DFT results

Within r²SCAN, CdCoF5 in #71 (AFM, alternating (110) planes) is found to have a net moment of 0.00 μB/atom.
Rb4AgH5 in #166 was studied in GGA-PBEsol, where its mean electron mass equals 0.40 m_e.
Within GGA-PBEsol, Ti5Ni3 in #123 ((001) in-plane biaxial strain of +2.4%, no out-of-plane cell relaxation) is found to have a density of states within about 0.2 eV of the Fermi level of 1.143 states/eV per atom, an energy relative to the unstrained cell of 13.95 meV/atom and a mean in-plane stress, positive in tension of 7.097 GPa.
Sr2SnO4 in P42/ncm (+2.4% biaxial strain in the (001) plane) was studied in r²SCAN, where its mean electron mass equals 0.41 m_e.
Within r²SCAN, RuPd5 in #12 (uniaxially strained by -1.6% along [100]) is found to have a longest distance from Pd to its first shell of neighbours of 2.804 Å and a mean transverse strain of 0.564 %.
Mg2Pb3SSe4 in #160 was studied in PET-OMat-S (machine-learned potential), where its energy of formation equals -0.72 eV/atom.
Ni5Co2SiGe3 in #156 was studied in optB88-vdW, where its density of states within about 0.4 eV of the Fermi level equals 0.670 states/eV per atom.
Within GGA-PBEsol, BaCd2 in P6/mmm (remark: without LO-TO splitting) is found to have a top optical phonon of 111 cm-1.